Calculated properties

According to r2SCAN, Fr2ZnCdSbAs (space group Cm) has a bulk modulus of 26 GPa. At the r2SCAN level, the TaNbCo (110) surface (space group Fmmm) (4.3-Å-thick slab) shows a work function of 4.10 eV. According to LDA, the Ca$_{2}$Ge$_{3}$O$_{8}$ (110) surface (space group C2/m) (10.3-Å-thick slab) has an electron affinity (EA) of 3.82 eV. Experiment gives KNO2 (rhombic) a formation enthalpy of -88.39 kcal/mol (298 K). According to PBEsol, KNO$_{2}$ (space group P2$_{1}$/c) has a heat of formation of -1.01 eV atom⁻¹. At the r²SCAN+D3(BJ) level, P at the O position (site 2 of 2) in Sr$_{5}$CaO$_{6}$ (space group C2/m) (1/24 substitution) shows a cell spin magnetic moment of 1 μ_B and a largest on-site spin moment of 0.571 μ_B. According to MS-B86bl, a neutral interstitial O atom in Ca$_{4}$Cu (space group Pm-3m) (copper-rich, 40 atoms/cell) (remark: doubtful: it includes the strain energy of another functional's geometry) has a defect formation enthalpy ΔH$_{f}$ of -4.79 eV. According to LDA, the K$_{2}$NaZnF$_{6}$ (110) surface (space group Fm-3m) (5.9-Å-thick slab) has a work function of 7.63 eV. At the BEEF-vdW level, Pt at the Ni position (site 1 of 2) in Ni$_{3}$Al$_{2}$ (space group Fdd2) (1/18 substitution) shows a DOS within ~0.4 eV of E$_{F}$ of 0.611 states/eV per atom. At the r²SCAN+D3(BJ) level, a neutral W-on-Nb antisite in Nb$_{2}$WMoSe$_{8}$ (space group P-6m2) (periodic cell with 36 atoms) shows an average outward displacement of the defect's nearest neighbors of -0.043 angstrom and a maximum host-atom displacement Δr$_{max}$ of 0.044 angstrom. According to r²SCAN+SOC, the AuAgIn (110) surface (space group I4mm) (12.6-Å-thick slab) (remark: doubtful: it includes the strain energy of another functional's geometry) has a surface energy per unit area of 0.50 J m-2. At the PBEsol level, In$_{2}$AlGaNAs$_{3}$ (space group Aem2) shows a calculated energy band gap of 0.00 eV. According to HSE06, the (100) surface of PdAg3 (space group Pmmn) (7.0 Å film) has a calculated energy band gap of 0.00 eV. According to rVV10, a neutral Se monovacancy (site 1 of 6) in Hf$_{5}$S$_{2}$Se$_{6}$Te$_{2}$ (space group P3m1) (supercell size: 45 atoms, reference: pure elements) has a defect formation enthalpy ΔH$_{f}$ of 3.62 eV. According to HSE06, the (11-20) surface of AcTlSe2 (space group R-3m) (11.3 Å film) has an average nearest-neighbor distance ⟨d$_{NN}$⟩ of 3.075 angstrom, a film thickness t from the outermost nuclear positions of 8.932 angstrom and a shortest interatomic distance of 2.985 angstrom. At the HSE06+D3 level, HfTiS$_{2}$Se$_{2}$ (space group Pm) shows a mean atomic volume of 22.5 Å^3/atom. According to HSE06, a neutral S-on-Te antisite (site 3 of 3) in Mo4S3Se2Te3 (space group Pm) (24-atom cell, from the pure elements) (remark: doubtful: it includes the strain energy of another functional's geometry) has a defect formation enthalpy ΔH$_{f}$ of -0.80 eV.